Computed values

Q: What does PBEsol+DMFT give for Hf3VFe4 (P4/mmm)?
A: The largest paramagnetic-state d-shell local moment at long times is 0.504 μ_B, the max. d-shell μ_inst is 1.890 μ_B and the quasiparticle mass renormalisation is 1.612.

Task: estimate the PBEsol+DMFT result for FeCo3 (P4/mmm) (remark: not the ground state).
Answer: largest paramagnetic-state d-shell local moment at long times 1.532 μ_B, max. d-shell μ_inst 2.256 μ_B and quasiparticle mass renormalisation 2.263

Task: estimate the PBEsol+DMFT result for Nb2Co4AlGa (P4/mmm) (P4/mmm order with 33% unlike pairs).
Answer: largest paramagnetic-state d-shell local moment at long times 0.156 μ_B, max. d-shell μ_inst 1.726 μ_B and quasiparticle mass renormalisation 1.350

Q: What does PBEsol+DMFT give for Mn3Co3Ni2 (Immm) (+1% biaxial strain in the (100) plane)?
A: The largest paramagnetic-state d-shell local moment at long times is 3.174 μ_B and the max. d-shell μ_inst is 3.423 μ_B.

Q: What does PBEsol+DMFT give for FeNi7 (P-6m2)?
A: The largest paramagnetic-state d-shell local moment at long times is 2.576 μ_B and the max. d-shell μ_inst is 2.796 μ_B.

Task: estimate the PBEsol+DMFT result for FeIr6Cu (P4/mmm) (-2.4% uniaxial strain along [110]).
Answer: largest paramagnetic-state d-shell local moment at long times 1.089 μ_B, max. d-shell μ_inst 2.111 μ_B and quasiparticle mass renormalisation 1.275

Task: estimate the PBEsol+DMFT result for BaCoGa6 (P4/mmm).
Answer: largest paramagnetic-state d-shell local moment at long times 0.280 μ_B, max. d-shell μ_inst 1.376 μ_B and quasiparticle mass renormalisation 1.258

Task: estimate the PBEsol+DMFT result for Pt3Ni4Cu (I4/mmm) (external pressure of 10 GPa).
Answer: largest paramagnetic-state d-shell local moment at long times 0.282 μ_B, max. d-shell μ_inst 1.043 μ_B and quasiparticle mass renormalisation 1.652